Simulation summary

## the gas-phase ion-pair formation e⁻ + SeCl(NMe2) → SeCl⁻ + NMe2⁺ (rearranged) + e⁻
CCSD(T)//ωB97X-D3(BJ) results
remark: not checked against measurements
thermochemical threshold at 0 K: 5.69 eV

## the aqueous half-reaction [VO2F2]⁻ + H2O + e⁻ ⇌ [VOF2(OH)2]²⁻
ωB97M-V/SMD//B3LYP-D4 with 12 explicit outer waters results
remark: the method's mean absolute error on like measurements is 0.19 V
standard reduction potential on the SHE scale: 0.59 V

## h-BN [P63/mmc], Si on B's site next to a vacancy of B, at the measured lattice, charge 0, atom: N with 2 N at 1.40 to 1.46 Å and 1 Si at 1.85 Å, part of the defect
r2SCAN ΔSCF results
remark: such values missed their lab check
N 1s core-level binding energy shift from the defect-free crystal: 1.87 eV
N 1s BE shift due to initial-state effects, relative to the perfect lattice: 2.77 eV
ΔE_B(N 1s) due to final-state effects (vs. the pristine host): -0.90 eV

## amorphous Ga-Zn-O with Ga:Zn = 1:5, Zn atom (with a share of the trapped electrons; neighbours O at 1.99, 2.05 and 2.17 Å; nearest metal Zn at 2.42 Å; 4.03 Å from the defect) at interstitial H (charge -1; as a hydroxyl; nearest metals Zn at 2.5 Å, Zn at 2.5 Å, Zn at 3.3 Å, Zn at 3.4 Å and Zn at 3.6 Å)
HSE06 on r2SCAN geometries results
remark: such values missed their lab check; a learned potential made the glass; it may ionize in a larger cell; metals trap two of the electrons, and in HSE06 such forms are almost never as stable as charge +1
⁶⁷Zn quadrupolar coupling constant C_Q: -20.9 MHz
EFG asymmetry parameter η: 0.52